First-principles data

Within PET-MAD-S 1.6 (machine-learned potential), Zr2Ta2WC5 in C2/m (remark: without LO-TO splitting) is found to have a highest optical phonon frequency at Γ of 633 cm^-1.
HfPd4Al3 in R-3m was studied in PET-OMAD-S (machine-learned potential) (remark: without LO-TO splitting), where its highest optical phonon frequency at Γ equals 318 cm^-1.
YAlCO in R-3m was studied in MACE-MPA-0 (machine-learned potential) (remark: without LO-TO splitting), where its highest optical phonon frequency at Γ equals 653 cm^-1.
Within PET-OMat-S (machine-learned potential), V4Au2CN in P-3m1 (remark: without LO-TO splitting) is found to have a highest optical phonon frequency at Γ of 703 cm^-1.
HgZnSeTe in P3m1 was studied in GGA-PBEsol (remark: without LO-TO splitting), where its highest optical phonon frequency at Γ equals 190 cm^-1.
Cu5Zn2Al in I4/mmm was studied in PET-MAD-S 1.6 (machine-learned potential) (remark: without LO-TO splitting), where its highest optical phonon frequency at Γ equals 306 cm^-1.
Within SevenNet-0 (machine-learned potential), Co2NiCu3 in P3m1 (remark: without LO-TO splitting) is found to have a highest optical phonon frequency at Γ of 235 cm^-1.
Within PET-MAD-S 1.6 (machine-learned potential), ordered Sn0.8Ge0.2Te in R-3m (remark: without LO-TO splitting) is found to have a highest optical phonon frequency at Γ of 143 cm^-1.
Mn3Fe3Ni4 in P4/mmm was studied in MEAM (force field) (remark: without LO-TO splitting), where its highest optical phonon frequency at Γ equals 265 cm^-1.
Within MACE-MPA-0 (machine-learned potential), ordered Cd0.8Hg0.2Te in I-4m2 (remark: without LO-TO splitting) is found to have a highest optical phonon frequency at Γ of 150 cm^-1.
PdCuBr6 in C2/m was studied in rVV10 (remark: without LO-TO splitting), where its highest optical phonon frequency at Γ equals 235 cm^-1.
Within GGA-PBEsol, BaTeI in Immm (remark: without LO-TO splitting) is found to have a highest optical phonon frequency at Γ of 175 cm^-1.
Within PET-OMat-S (machine-learned potential), Ni3AgSn2Bi in Cm (remark: without LO-TO splitting) is found to have a highest optical phonon frequency at Γ of 235 cm^-1.
Ta5Mo2 in C2/m was studied in PET-OMat-S (machine-learned potential) (remark: without LO-TO splitting), where its highest optical phonon frequency at Γ equals 214 cm^-1.
Within GGA-PBEsol, BeZnS2 in Pna2_1 (remark: without LO-TO splitting) is found to have a highest optical phonon frequency at Γ of 576 cm^-1.
Within r²SCAN, Ca2CuFeO3Se in P4/nmm (remark: without LO-TO splitting) is found to have a highest optical phonon frequency at Γ of 673 cm^-1.